DFT results

ωB97M-V//ωB97X-D3(BJ) gives the gas-phase dissociative ionization e⁻ + SnEtCl → SnCl + C2H5⁺ + 2 e⁻ (remark: not checked against measurements) a thermochemical threshold at 0 K of 10.15 eV.